Computed values

Within RPBE//r2SCAN+rVV10, the reaction C2H3O2* → CH3* + CO2 at a full inhibitor layer of acetic acid (bound by AcOH → C2H3O2* + ½ H2; 6.7 per nm²) on bare copper(111) (1.48 nm² surface unit cell) (remark: r2SCAN+rVV10 missed its lab check on layers' densities and losses; the gaseous product is hardly bound there) is found to have a reaction energy (to the adsorbed products) of 2.10 eV.
Within rev-vdW-DF2//r2SCAN+rVV10, the reaction N-H* + Ru(EtCp)(NC4H4) → N-Ru(EtCp)* + pyrrole (Ru(EtCp)(NC4H4) = (ethylcyclopentadienyl)(pyrrolyl)ruthenium) on AlN(0001) slab in which three of every four top aluminum atoms carry NH2 and the fourth carries NH3 (1.00 nm² surface unit cell) (remark: not checked against measurements; other bonds change too; the polar slab has an unscreened field) is found to have a reaction energy (from the separated reactants to the adsorbed products) of 0.78 eV, a reaction energy (from the separated reactants to the separated products) of 1.30 eV and a desorption energy of the gaseous product of 0.51 eV.
surface decomposition of CH3CH(CH3)CH3* to CH3CH(CH2)CH3* + H* on the Al termination of θ-CuAl2(001) was studied in r2SCAN+rVV10//rev-vdW-DF2 (remark: not checked against measurements), where its reaction energy (each species adsorbed separately) equals 0.40 eV.
Within HSE06-D3(BJ)//r2SCAN+rVV10, the reaction BuSH → SBu* + H* (by S-H scission, opening one of the surface's Si-O bonds; BuSH = butanethiol) on methylated amorphous SiO2 (a model of SiOCH), with 2.8 Si-CH3 and 1.4 OH per nm² (1.45 nm² cell) (remark: not checked against measurements; one patch of a glass that a learned potential made; the slab may have a lower form) is found to have a reaction energy (from the separated reactants to the adsorbed products) of -0.54 eV.
Within r2SCAN+rVV10, the reaction O-H* + MoOCl4 → O-MoOCl3* + HCl at a full inhibitor layer of aniline (bound by aniline + OH* → C6H6N* + H2O; 4.5 per nm²) on amorphous Al2O3 with 7.2 OH/nm² (1.11 nm² surface unit cell) (remark: not checked against measurements; one patch of a glass that a learned potential made; the slab has a lower form) is found to have a reaction energy (from the separated reactants to the separated products) of 1.99 eV.
Within RPBE//r2SCAN+rVV10, the etch step (*Ge)(*Si)(*SiCl)GeCl + HCl(g) → (*Ge)(*SiCl)GeCl2 + *SiH (HCl breaking the Ge-Si back bond) on (100) surface of Si0.5Ge0.5 in the 2×1 reconstruction with one Cl at each end of every dimer (at the Ge that starts bonded to Cl at 2.16, Si at 2.41, Si at 2.47 and Ge at 2.44 Å, whose 2.41 Å bond breaks, 1.22 nm² cell) (remark: not checked against measurements; one random arrangement of the alloy; other bonds change too; the product probably lies well above its usual form) is found to have a reaction energy (from the separated reactants to the product) of 1.62 eV.
Within rev-vdW-DF2//r2SCAN+rVV10, the reaction Ru(tmm)(CO)3 → C7H5O3Ru* + H* (by C-H scission; Ru(tmm)(CO)3 = tricarbonyl(trimethylenemethane)ruthenium) at a full inhibitor layer of butanal (bound by butanal → C4H7O* + ½ H2; 5.9 per nm²), less one molecule per cell, on bare molybdenum(110) (1.54 nm² surface unit cell) (remark: not checked against measurements; the inhibitors move aside, over an unknown barrier) is found to have a reaction energy (from the separated reactants to the adsorbed products) of 0.02 eV.
Within rev-vdW-DF2, the reaction AlH2(CH3)* → AlH2* + CH3* on Al/Co-terminated CoAl(110) (remark: this method puts whole depositions too far uphill) is found to have a reaction energy (each species adsorbed separately) of 0.59 eV.
the reaction Mo(NH3)F* → Mo(NH3)* + F* on Mo/N-terminated β-Mo2N(001) was studied in rev-vdW-DF2 (remark: this method puts whole depositions too far uphill), where its reaction energy (each species adsorbed separately) equals 0.21 eV.
Within HSE06-D3(BJ)//r2SCAN+rVV10, the etch step *NH2 + *NH → *N + NH3(g) (NH3 forming from NH2 and a neighbouring NH; once the site has reacted with 3 HCl) on Si3N4(0001) (β phase, bare surface) (surface unit cell of 1.50 nm²) (remark: not checked against measurements; the initial surface may have a lower form; the surface is metastable, as it has a lower form) is found to have a reaction energy (to the separated products) of 1.79 eV and a reaction energy (to the adsorbed products, before desorption) of -0.43 eV.
Within r2SCAN+rVV10//rev-vdW-DF2, the reaction Rh(MeCp)* → Rh(cyclo[C(CH2)CHCHCHCH])* + H* on Rh(211) (remark: this method puts whole depositions too far uphill; the slab's lower magnetic state isn't used) is found to have a reaction energy (each species adsorbed separately) of -0.46 eV.
Within RPBE//rev-vdW-DF2, BH2OC(CF3)(CHC(CF3)(O))(ads) → BHOC(CF3)(CHC(CF3)(O))(ads) + H(ads) on Ir(111) (remark: not checked against measurements; a bond is so stretched that an adsorbate may be little more than its pieces) is found to have a reaction energy (each species adsorbed separately) of -0.57 eV.
Within rev-vdW-DF2, the reaction CpH* → (Cp)* + H* on Sc/Si-terminated ScSi(010) (axes c < a < b) (remark: not checked against measurements) is found to have a reaction energy (each species adsorbed separately) of -0.98 eV.
Within RPBE//rev-vdW-DF2, Al(acac)* → Al* + acac* on the Ru(0001) surface (acac: acetylacetonate) (remark: this method puts whole depositions too far uphill) is found to have a reaction energy (each species adsorbed separately) of 0.89 eV.
the reaction Co(tmeda)Cl2* → CoCl2* + tmeda* on Si-terminated CoSi2(111) (tmeda: tetramethylethylenediamine) was studied in RPBE//rev-vdW-DF2 (remark: this method puts whole depositions too far uphill), where its reaction energy (each species adsorbed separately) equals -0.56 eV.
the reaction Al(CH3)2F* → Al(CH3)F* + CH3* on Al-terminated Al3Ta(110) was studied in r2SCAN+rVV10//rev-vdW-DF2 (remark: this method puts whole depositions too far uphill), where its reaction energy (each species adsorbed separately) equals 0.40 eV.
Within rev-vdW-DF2, the reaction Co(acac)2* + O* → Co(CH3C(O)CHC(CH2)O)(acac)* + OH* on Co(0001) (acac: acetylacetonate) (remark: this method puts whole depositions too far uphill) is found to have a reaction energy (each species adsorbed separately) of -0.06 eV.
Within r2SCAN on r2SCAN+rVV10 geometries, the reaction Si-O + H2O → Si-OH + H-O of one molecule with one Si-O bond in amorphous MgSiO3 (at one 1.62 Å bond picked as typical, with the attacked Si bonded to 4 O, and the leaving O to 2 Si at an angle of 122° to the bond) (remark: the same calculation in r2SCAN+rVV10 missed its lab check on reaction energies; a learned potential made the glass; other bonds change too; the search is unsure in glasses with a metal; the attacked bond doesn't fully break) is found to have a reaction energy (from the free gas and the empty glass, negative if favourable) of 0.94 eV.
Ta(NH)Br3* → TaBr3* + NH* on the N-terminated ε-TaN(10-11) surface was studied in rev-vdW-DF2 (remark: this method puts whole depositions too far uphill), where its reaction energy (each species adsorbed separately) equals -0.19 eV.
The reaction O-H* + HfCl4 → O-HfCl3* + HCl at a full inhibitor layer of pyrrole (bound by pyrrole + OH* → C4H4N* + H2O; 3.3 per nm²) on amorphous HfO2 with 6.7 OH/nm² (1.19 nm² surface unit cell) was studied in optB88-vdW//r2SCAN+rVV10 (remark: not checked against measurements; one patch of a glass that a learned potential made), where its reaction energy (from the separated reactants to the separated products) equals -0.27 eV.
the reaction Ru(chd)* → Ru(cyclo[CH2CHCHCHCHCH])* + H* on Al-terminated RuAl(100) (chd: 1,3-cyclohexadiene) was studied in optB88-vdW//rev-vdW-DF2 (remark: this method puts whole depositions too far uphill), where its reaction energy (each species adsorbed separately) equals 0.20 eV.
Within r2SCAN+rVV10//rev-vdW-DF2, CHCHCCH* → CHCCH* + CH* on hex. MoSi2(10-11) (Si-term.) (remark: not checked against measurements) is found to have a reaction energy (each species adsorbed separately) of 0.04 eV.
SiHCl2_ads → SiHCl_ads + Cl_ads on silicon-terminated Mo3Si(110) was studied in r2SCAN+rVV10//rev-vdW-DF2 (remark: not checked against measurements), where its reaction energy (each species adsorbed separately) equals -0.05 eV.
the reaction Ni(EtCp)* → Ni* + (EtCp)* on Ni(111) was studied in optB88-vdW//rev-vdW-DF2 (remark: this method puts whole depositions too far uphill), where its reaction energy (each species adsorbed separately) equals 0.36 eV.